1. Cd$_{2}$SrGe$_{2}$ (I4/mmm), relaxed using the r2SCAN functional: LAK Sharvin conductance per unit area through the (001) plane 0.399 ×10¹⁵ S/m², Sharvin conductance per unit area through the (100) plane 0.286 ×10¹⁵ S/m², Sharvin conductance per unit area through the (110) plane 0.299 ×10¹⁵ S/m², Sharvin conductance per unit area through the (101) plane 0.309 ×10¹⁵ S/m², Sharvin conductance per unit area through the (111) plane 0.309 ×10¹⁵ S/m²
2. TaBaSe$_{3}$ (P6$_{3}$/mmc), relaxed using the r2SCAN functional: r²SCAN (remark: without dispersion, so weakly bound layers or chains may lie too far apart) Sharvin conductance per unit area through the (0001) plane 0.209 ×10¹⁵ S/m², Sharvin conductance per unit area through the (10$\bar{1}$0) plane 0.104 ×10¹⁵ S/m², Sharvin conductance per unit area through the (11$\bar{2}$0) plane 0.107 ×10¹⁵ S/m², Sharvin conductance per unit area through the (10$\bar{1}$1) plane 0.179 ×10¹⁵ S/m²
3. RhTaGe (Pnma), relaxed using the r2SCAN functional, b the shortest axis and c the longest: HSE Sharvin conductance per unit area through the (001) plane 0.0955 ×10¹⁵ S/m², Sharvin conductance per unit area through the (100) plane 0.0998 ×10¹⁵ S/m², Sharvin conductance per unit area through the (010) plane 0.121 ×10¹⁵ S/m², Sharvin conductance per unit area through the (110) plane 0.116 ×10¹⁵ S/m², Sharvin conductance per unit area through the (101) plane 0.0951 ×10¹⁵ S/m², Sharvin conductance per unit area through the (011) plane 0.115 ×10¹⁵ S/m²
4. D0a AlCu$_{3}$, DFT-r2SCAN optimised structure, a$_{0}$ < c$_{0}$ < b$_{0}$: r²SCAN Sharvin conductance per unit area through the (111) plane 0.983 ×10¹⁵ S/m²
5. SnAuLi (P6$_{3}$/mmc), relaxed using the r2SCAN functional: r²SCAN + SOC Sharvin conductance per unit area through the (0001) plane 0.576 ×10¹⁵ S/m², Sharvin conductance per unit area through the (10$\bar{1}$0) plane 0.473 ×10¹⁵ S/m², Sharvin conductance per unit area through the (11$\bar{2}$0) plane 0.470 ×10¹⁵ S/m², Sharvin conductance per unit area through the (10$\bar{1}$1) plane 0.555 ×10¹⁵ S/m²
6. NiMg$_{2}$La (Cmcm), DFT-r2SCAN optimised structure, a$_{0}$ < c$_{0}$ < b$_{0}$: GGA-PBEsol Sharvin conductance per unit area through the (111) plane 0.464 ×10¹⁵ S/m²
7. In$_{5}$Hf$_{2}$ (P4/mbm), relaxed using the r2SCAN functional: r²SCAN + SOC Sharvin conductance per unit area through the (001) plane 0.546 ×10¹⁵ S/m², Sharvin conductance per unit area through the (100) plane 0.206 ×10¹⁵ S/m², Sharvin conductance per unit area through the (110) plane 0.196 ×10¹⁵ S/m², Sharvin conductance per unit area through the (101) plane 0.528 ×10¹⁵ S/m², Sharvin conductance per unit area through the (111) plane 0.511 ×10¹⁵ S/m²
8. Al2NiSc (Cmcm): r²SCAN (remark: not checked against measurements) Sharvin conductance per unit area through the (111) plane 0.521 ×10¹⁵ S/m², average Sharvin conductance per unit area over all plane orientations 0.471 ×10¹⁵ S/m²
9. SrPd4B (Pnma), r2SCAN structure, axes b < a < c: GGA-PBEsol Sharvin conductance per unit area through the (001) plane 0.230 ×10¹⁵ S/m², Sharvin conductance per unit area through the (100) plane 0.415 ×10¹⁵ S/m², Sharvin conductance per unit area through the (010) plane 0.287 ×10¹⁵ S/m², Sharvin conductance per unit area through the (110) plane 0.343 ×10¹⁵ S/m², Sharvin conductance per unit area through the (101) plane 0.380 ×10¹⁵ S/m², Sharvin conductance per unit area through the (011) plane 0.280 ×10¹⁵ S/m²
10. Ga$_{2}$Ta$_{3}$ (P4/mbm), relaxed using the r2SCAN functional: r²SCAN Sharvin conductance per unit area through the (001) plane 0.553 ×10¹⁵ S/m², Sharvin conductance per unit area through the (100) plane 0.327 ×10¹⁵ S/m², Sharvin conductance per unit area through the (110) plane 0.308 ×10¹⁵ S/m², Sharvin conductance per unit area through the (101) plane 0.503 ×10¹⁵ S/m², Sharvin conductance per unit area through the (111) plane 0.469 ×10¹⁵ S/m²
11. Zn$_{12}$Sc (I4/mmm), relaxed using the r2SCAN functional: LAK Sharvin conductance per unit area through the (001) plane 0.604 ×10¹⁵ S/m², Sharvin conductance per unit area through the (100) plane 0.382 ×10¹⁵ S/m², Sharvin conductance per unit area through the (110) plane 0.402 ×10¹⁵ S/m², Sharvin conductance per unit area through the (101) plane 0.558 ×10¹⁵ S/m², Sharvin conductance per unit area through the (111) plane 0.529 ×10¹⁵ S/m²
12. Cd$_{4}$Cu$_{7}$As (Pnnm), r²SCAN meta-GGA geometry, axes labelled b, a, c from longest to shortest: r²SCAN + SOC Sharvin conductance per unit area through the (001) plane 0.430 ×10¹⁵ S/m², Sharvin conductance per unit area through the (100) plane 0.404 ×10¹⁵ S/m², Sharvin conductance per unit area through the (010) plane 0.442 ×10¹⁵ S/m², Sharvin conductance per unit area through the (110) plane 0.423 ×10¹⁵ S/m², Sharvin conductance per unit area through the (101) plane 0.415 ×10¹⁵ S/m², Sharvin conductance per unit area through the (011) plane 0.441 ×10¹⁵ S/m²